DFT results

Crystal; Space group; Functional; γ (r2SCAN) [mJ/(mol K²)]
BaCu₂Zn₉; I4₁/amd, no. 141; r2SCAN with the coupling to phonons; 10.96
Pd16S7; I-43m; r2SCAN with the coupling to phonons; 55.86